First-principles data

crystal  space group  method  refractive index at 589 nm (nearly perpendicular to the ab plane)  refractive index at 589 nm (along b)  refractive index at 589 nm (at 8° from a)
FrTaCl₆  C2/c  r²SCAN+rVV10 shifted to the HSE06 gap  1.99  2.00  2.00